Calculated properties

DFT-r2SCAN gives Ge3 O9 Ra1 Ti1 (No. 188) a formation energy from the elements of -2.39 eV per atom. r2SCAN+U gives Sr2La3Co4FeO15 (R3m) a formation energy from the elements of -2.35 eV per atom. r2SCAN+rVV10 gives C₁₁H₆Fe₃N₂O₈S₂ (No. 2) a formation energy from the elements of -0.50 eV per atom. DFT-r2SCAN gives Sr6PtAu2 (Pnnm) a formation energy from the elements of -0.63 eV per atom.